Calculated properties

potassium iodide (KI), thin (001)-oriented layer, thickness ≈ 11 Å, Rb substituted for the outermost K; optB88-vdW; ionization potential 5.30 eV
Nb2AsP in Pc; PBE; energy of mixing from NbP and NbAs in the I41md structure 18.03 meV/atom
selenium (Se) in P3121, trigonal, substitutional Si atom, 1 out of 27; PBE+D3(BJ); lattice constant a 4.022 Å; lattice constant c 5.054 Å; mean distance from the doped site to its 2 nearest neighbours 2.424 Å; change in volume per atom -3.380 %
lead(II) chloride (PbCl2) in Fm-3m, cubic, (110) surface plane, 9.8-Å-thick slab; RPBE; electron affinity 2.97 eV
In5GaP6 (10-10) surface in P31m, trigonal, 6.2-Å-thick slab; PBE; ionization potential 5.42 eV
molybdenum (Mo), thin (001)-oriented layer, film thickness ~11 Å; LDA; work function 4.25 eV
Al2Ru in Fm-3m, (110) surface, 6.1 Å film; optB88-vdW; density of states within about 0.2 eV of the Fermi level 0.442 states/eV per atom
Al2PAs in R3m, Se substituting for P, 1 in 7; PBEsol; lattice constant a 3.947 Å; lattice constant c 19.35 Å; mean distance from the doped site to its 4 nearest neighbours 2.547 Å; change in volume per atom 0.461 %
vanadium disilicide (VSi2) in Fddd, orthorhombic, (001) surface plane, 8.3-Å-thick slab; LDA; density of states within about 0.2 eV of the Fermi level 0.854 states/eV per atom
GaTe in R3m, sheet, 2 layers; PBE+D3(BJ); cleavage energy 0.32 J/m2
TiTaSi4 (110) surface in F222, orthorhombic, 8.3-Å-thick slab; PET-OMat-S (machine-learned potential); surface energy 2.33 J/m2
alpha-quartz SiO2 in P3121, (0001) surface, 10.9 Å film; HSE06@PBE; ionization potential 9.72 eV [lab value: SiO2 (amorphous): ionisation energy 9.4 eV]
ZrTiNbN3 in Imm2, orthorhombic, neutral Nb-on-Zr antisite, 30-atom simulation cell; r²SCAN; mean outward shift of the defect site's first shell of neighbours 0.021 Å; largest shift of a host atom 0.142 Å
rutile magnesium fluoride (001) surface in P42/mnm, tetragonal, 7.7-Å-thick slab; PET-MAD-S 1.6 (machine-learned potential); surface energy 1.21 J/m2
θ-aluminum oxide in C2/m, monoclinic, neutral missing Al atom (4-fold site), 30-atom supercell, O-rich conditions; MACE-MPA-0+D3(BJ) (machine-learned potential); formation energy 4.63 eV
Mg6ZnCdS8 in P-1, triclinic; MACE-MPA-0 (machine-learned potential); shear modulus (Hill average) 40.13 GPa; Young's modulus (Hill average) 101.3 GPa; highest zone-centre vibration of the computed cell 305.6 cm⁻¹; energy of mixing from Mg3ZnS4 and Mg3CdS4 in the C2/m structure 3.698 meV/atom; Poisson's ratio (Hill average) 0.262; longitudinal speed of sound in a polycrystal 6.106 km/s
delta-tungsten carbide, B atom occupying a C lattice site, -3% (0001) epitaxial strain, dopant fraction 1/18; PBE; substitution energy 0.90 eV
RhAl3 (111) surface in Pm-3m, cubic, 13.3-Å-thick slab; LDA (remark: doubtful: it includes the strain energy of another functional's geometry); surface energy 0.86 J/m2
3R-molybdenum diselenide in R3m, rhombohedral, 2D sheet, 1-layer slab; rVV10; electron effective mass 0.56 m_e
Ti2Ag in I4/mmm, tetragonal, neutral Ti-on-Ag antisite, biaxial ε∥ = +2% on (001), 27 atoms/cell; PBEsol; mean outward shift of the defect site's first shell of neighbours -0.008 Å; largest shift of a host atom 0.020 Å
PTaC2, sheet; PBE (remark: doubtful); work function 5.71 eV
HfNbNO3 (100) surface in P21, monoclinic, 14.9-Å-thick slab; PBEsol; electron affinity 4.48 eV
zirconium germanate (ZrGeO4) in F222, orthorhombic, at a (110) biaxial strain of +1.5%, indices referred to the ordered structure's axes; TPSS; theoretical widest gap near the Fermi level 3.156 eV; theoretical gap between filled and empty levels 3.156 eV
Sn2GeSi in R3m, In substituting for Sn (next to 1 Ge and 3 Si), 1 in 14; PBE+D3(BJ); theoretical gap between filled and empty levels 0.000 eV